{"formula": "NbAs", "sg": "I4_1md", "case": "free-standing (100) nanofilm (thickness 0.69 nm), number of atomic layers: 4, T: 300 K, transport axis: [010]", "xc": "RPBE on rescaled r2SCAN geometries", "remark": "not checked against measurements; functionals differ widely on its moments", "relative contribution of the majority spin channel to the total ballistic conductance [%]": 43}